Computed values

r2SCAN ΔSCF on r2SCAN+rVV10 geometries gives a surface W atom (bonded to H and 10 W, and to C and Si of the adsorbate; 0.1 Å above the adsorbate-free surface's top heavy atom) beside reacted SiMe3(NHSiMe3) (split into C5H16NSi2 (on W) and CH3 (on W)) on pristine W(110) (0.88 nm⁻² coverage) (remark: its lab check passed, but had no case like this; other products may be lower) a binding energy of the W 4f7/2 photoemission line (zero at the Fermi level, calibrated using one measured line) of 31.21 eV, a W 4f7/2 binding energy shift relative to the substrate peak of -0.18 eV, an initial-state contribution to the W 4f7/2 core-level shift relative to the substrate peak of -0.05 eV and a final-state component of the W 4f7/2 CLS (referenced to the substrate line) of -0.13 eV. PBEsol ΔSCF on r2SCAN+rVV10 geometries gives a surface Hf atom (bonded to 6 O, and to N of the adsorbate; 1.8 Å below the adsorbate-free surface's top heavy atom; one of 2 alike) beside the adsorbed product of the step O-H* + HfCp(NMe2)3 → O-Hf(C5H5)(NMe2)2* + HNMe2 on surface-hydroxylated m-HfO₂(1̄11) (2.3 OH_t and 2.3 OH_br per nm²) (0.76 nm⁻² coverage) (remark: its lab check passed, but had no case like this; the product may have lower forms; less sure for a transition metal in a compound) a Hf 4f7/2 binding energy shift relative to the substrate peak of -0.01 eV. RPBE//r2SCAN+rVV10 gives the etch step (*Si)2(*SiH)GeF + HF(g) + H2O(g) → (*Si)2GeF2 + *SiH2 + H2O(g) (HF breaking the Ge-Si dimer bond, with H2O as the proton's relay) on Si₀.₅Ge₀.₅(100)-(2×1), with one H on each dimer atom (Ge site, starting bonds (Å): F 1.76, Si 2.40, Si 2.41, Si 2.45, cell 1.22 nm²) (remark: not checked against measurements; one random arrangement of the alloy) a coadsorption energy of the two molecules before reaction (negative = bound) of -0.41 eV, a reaction energy ΔE = E(separated products) − E(separated reactants) of -0.23 eV, a reaction energy with products still adsorbed, relative to the separated reactants of -0.21 eV and a product desorption energy of -0.02 eV. PBEsol ΔSCF on HSE06 geometries gives a C atom (bonded to 4 C at 1.54 to 1.55 Å; 1.2 Å into the diamond from the interface) in a stack of SiO2 on diamond(111) (remark: atoms' shifts narrowly missed their lab check; one small model of the interface) a core-level C 1s binding-energy shift (relative to the mean line inside the diamond) of -0.21 eV, an initial-state part of the C 1s shift (relative to the mean line inside the diamond) of -0.30 eV and a final-state (screening) part of the C 1s shift (relative to the mean line inside the diamond) of 0.09 eV. HSE06 gives the B interstitial (Bᵢ) in Ge₄Se₃S (P1̄) (chemically ordered alloy) (remark: a lower state may be missing; a further charge may be stable; this method missed its lab check) a maximum stable charge state of 3 e and a lowest stable charge state of -3 e. transition-state theory on rev-vdW-DF2//r2SCAN+rVV10 gives the reaction [C4H9S]* + HfCl4 → Cl* + [C4H9S]HfCl3 at a full inhibitor layer of butanethiol (bound by BuSH → C4H9S* + ½ H2; 5.6 per nm²), less one molecule per cell, on pristine TiN(100) (in-plane cell area 1.78 nm², pressure of the gas 10 Pa) (remark: not checked against measurements; from a constrained structure, not a true saddle; in the adsorbed product the ligand only bridges to the surface; other bonds change too; the constraint may raise the top; the products lie above the transition state; the reference layer relaxed to a lower form; the separated products may be too high; with estimated vibrations) a common logarithm of the net per-site reaction rate in s⁻¹ at 150 °C, competition from other reactions ignored of -11.4, a common logarithm of the net per-site reaction rate in s⁻¹ at 250 °C, competition from other reactions ignored of -9.4 and a common logarithm of the net per-site reaction rate in s⁻¹ at 350 °C, competition from other reactions ignored of -8.1. transition-state theory on optB88-vdW//r2SCAN+rVV10 predicts that the reaction OctPO3H2 → C8H18O3P* + H* (by C-H scission; OctPO3H2 = octylphosphonic acid) on bare Cu(111) surface (in-plane cell area 1.48 nm², pressure of the gas 10 Pa) (remark: r2SCAN+rVV10 missed its lab check on sticking probabilities; crowded by its periodic images; with estimated vibrations) has a lg(k/s⁻¹) for the reaction starting from the adsorbed state, 250 °C of -2.2. r2SCAN on r2SCAN+rVV10 geometries gives a C atom (bonded to 2 H, C and Zn) of intact adsorbed ZnEt2 on bare a-InGaZnO₄ (0.86 nm⁻² coverage) (remark: one small patch, and a learned potential made the glass; at best metastable, as a reacted form is lower) a net Bader charge of the carbon atom in the ground state of -0.28 e, a Bader charge on C in the core-hole state, including the charge of the hole of -1.15 e and a Bader electrons gained by the adsorbate upon core-hole creation (overestimates the charge transfer) of 0.14. r2SCAN gives oxygen vacancy near the a-HfO₂/a-Al₂O₃ interface (0.1 Å into the amorphous Al2O3 from interface 1, total charge +2, reaction: H in the O vacancy + H on a nearby anion → the vacancy + H2) (remark: one path at one site in one model; more than one step, with one saddle converged; only H's modes are counted, with one too many at the saddle; not checked against measurements) a ZPE correction to E_a,fwd with ordinary hydrogen (protium) of -0.040 eV, a ΔE_ZPE‡ (forward, D) of -0.028 eV, a zero-point vibrational energy correction to the reverse activation barrier, ordinary hydrogen (¹H) of 0.056 eV, a ΔE_ZPE,rev (D) of 0.040 eV, a ZPE correction to ΔE_rxn with ordinary hydrogen (protium) of -0.097 eV and a reaction ZPE change, products minus reactants, with D of -0.068 eV. r2SCAN-D4/SMD//B3LYP-D4 gives the hydrolysis of the Si-Si bond in SiH(SiH₃)₂-SiH₃ (a cluster model of silicon) in aqueous solution (direct mechanism in pure water, no adduct, 3 extra explicit H2O) (remark: this method missed its lab check) a relative Gibbs energy of the pre-reactive complex (25 °C, separated reactants as zero) of 21.5 kJ/mol, a free-energy barrier from the infinitely separated reactants to the first TS at 25 °C (Si–O bond formation, Si–Si bond rupture and H transfer) of 138.1 kJ/mol, a ΔG(separated reactants → intermediate) at 25 °C, with the bond cleaved and a new substituent on the central atom of 124.5 kJ/mol and a G_rel of the product complex (25 °C, reference: infinitely separated reactants) of -23.9 kJ/mol. PBE0-D3(BJ)/SMD//B3LYP-D4 with 12 explicit outer waters predicts that the aqueous equilibrium [Zn(C6H5O7)(H2O)3]⁻ ⇌ [Zn(C6H5O7)(OH)(H2O)]²⁻ + H2O + H⁺ (ligand, in any protonation state: citrate) (remark: the same calculation in ωB97M-V/SMD missed its lab check; the method's mean absolute error on like measurements is 2.2 log units) has a pKa (25 °C) of 11.5. r2SCAN-D4//ωB97X-D3(BJ) gives the gas-phase ion-pair formation e⁻ + Ru(EtCp)Et(CO) → Ru(EtCp)Et⁻ + CO⁺ + e⁻ (remark: not checked against measurements) a thermodynamic threshold (T = 0 K) of 15.90 eV. r2SCAN with semicore states gives an O atom (bonded to 3 In at 2.05 to 2.12 Å) in amorphous 5:1:3 indium-gallium-zinc oxide (pristine, quenched model 3) (remark: such values missed their lab check; a learned potential made the glass) a ¹⁷O quadrupolar coupling constant C_Q of 4.57 MHz. r2SCAN gives an In atom (bonded to 5 O; to 6 O without the defect; 3.02 Å from the defect) at an O vacancy (charge +2; the missing O was bonded to 2 In and 2 Zn; nearest metals In at 2.0 Å, Zn at 2.3 Å, Zn at 2.3 Å, In at 3.0 Å and Zn at 3.4 Å) in amorphous In-Ga-Zn oxide (In:Ga:Zn = 3:1:1) (remark: not checked against measurements; a learned potential made the glass; includes a lasting rearrangement of the glass; without the cell's charged background, about 0.2 eV higher per unit of positive charge; with the core hole its sign may differ) an initial-state chemical shift of the In 1s binding energy from its mean in the defect-free film of -0.36 eV and an In 1s binding energy shift in the initial-state approximation, relative to the same atom without the defect of 0.18 eV. r2SCAN+rVV10 predicts that the 180° polarization domain wall on (213̄0) in wurtzite-structure GaN (IDB* domain wall, kink-to-kink distance 2½ cells, elementary step carried by the kinks already present) has an avg. Ga bond length, mid-domain of 1.944 angstrom, a l_av(Ga), domain wall of 1.938 angstrom and a d_mean(Ga) at the domain-wall-motion transition state of 1.935 angstrom. RPBE + Boltzmann transport predicts that rock-salt tin monophosphide (Fm3̄m) (remark: the same calculation in r2SCAN missed its lab check) has an EMFP at 295 K (ρλ product / phonon-limited resistivity) of 8.70 nm and a current-weighted average mean free path of electrons at 295 K of 8.97 nm. r2SCAN+rVV10//rev-vdW-DF2 predicts that CH₃NCH₂/NiSi(010) (Ni/Si-terminated, axis convention b < a < c) (remark: the same calculation in rev-vdW-DF2 missed its lab check) has an adsorption energy, with more negative values meaning stronger binding of -2.83 eV and a ΔE_form with CH₄, NH₃ and H₂ gases as the energy reference of 0.66 eV. r2SCAN+rVV10//rev-vdW-DF2 predicts that the reaction MoF₆* + Si* → MoF₅* + SiF* on the Mo(110) surface (remark: the same calculation in rev-vdW-DF2 missed its lab check; an adsorbed state has a lower form, perhaps behind a barrier; only an estimate, as no saddle converged; further bonds break past the saddle) has a barrier height from the separately adsorbed reactants of 0.62 eV. ωB97M-V without VV10//ωB97X-D3(BJ) predicts that gaseous Ru(C2H4)(CO)2 (name: dicarbonyl(ethylene)ruthenium) (remark: not checked against measurements) has a mean static electronic polarisability of 13.9 Å³. ωB97M-V//ωB97X-D3(BJ) predicts that gaseous MoCl4 (name: molybdenum tetrachloride) has an energy change of the cation on relaxation from the neutral geometry of -0.19 eV and an E(anion//anion) − E(anion//neutral) of -0.86 eV. r2SCAN ΔSCF on r2SCAN+rVV10 geometries predicts that an F atom (in C5H2F6O2; bonded to C; one of 6 alike) of reacted hexafluoroacetylacetone (enol) (inserted into a surface Si-Si bond) on (OH + H)/Si(100)-(2×1) (one pair per dimer, all OH on one side of the row) (0.85 nm⁻² coverage) (remark: its lab check passed, but had no case like this; other products may be lower) has a F 1s core-level binding energy (CLBE, from the surface's pre-adsorption vacuum level, aligned to one measured peak) of 692.23 eV. ωB97M-V without VV10//ωB97X-D3(BJ) gives gaseous TMCTS (name: 2,4,6,8-tetramethylcyclotetrasiloxane) a net dipole moment of 0.97 D and a mean static electronic polarisability of 22.2 Å³. ωB97M-V//ωB97X-D3(BJ) gives the CH₂I + H channel of gas-phase CH₃I dissociation (remark: not checked against measurements) a bond cleavage energy at 0 K of 4.29 eV. harmonic transition-state theory on optB88-vdW//rev-vdW-DF2 gives the reaction Zr(CH3)* → Zr(CH2)* + H* on Si-terminated ZrSi2(021) (axes c < a < b) (remark: the same calculation in rev-vdW-DF2 missed its lab check on barriers; the barrier may be too low, as DFT didn't follow the whole path) a log10 k_f(200 °C) in s⁻¹ of 0.1, a log10 k_f(300 °C) in s⁻¹ of 2.0, a log10 k_f(400 °C) in s⁻¹ of 3.3 and a 300 °C reverse rate constant per site at unit coverages, log10(k/s⁻¹) of 3.2.